{"formula": "Mg3Y2Au2", "sg": "Cmmm", "xc": "r2SCAN+rVV10", "DOS within ~0.4 eV of EF [states/eV per atom]": 0.538}
{"formula": "BaMnIn3", "sg": "Pm-3m", "xc": "PET-OMat-S (machine-learned potential)", "isotropic aggregate VP [km/s]": 3.621, "shear sound speed (polycrystalline) [km/s]": 2.127, "Debye temperature derived from elastic moduli [K]": 233.1}